At the AM05 level, Hf substituting for Zr in Zr2CSe (R-3m) (1 in 14) (remark: doubtful: it includes the strain energy of another functional's geometry) shows a substitutional energy of 0.10 eV.
At the rVV10 level, a two-dimensional crystal of rhombohedral boron nitride (2L) (remark: doubtful) shows an electron effective mass of 0.93 m_0.
At the DFT (r2SCAN) level, the (0 0 1) face of AlN (aluminium nitride) (Fm-3m, no. 225) (6.1 Å slab) shows an EA of 1.29 eV. Measurements on AlN (wurtzite, P63mc) find an electron affinity of 1.9 eV (298 K).
According to PW91, the (1 1 0) face of CsCl-type LaZn (13.3 Å slab) (remark: doubtful: it includes the strain energy of another functional's geometry) has a surface energy γ of 0.77 J/m².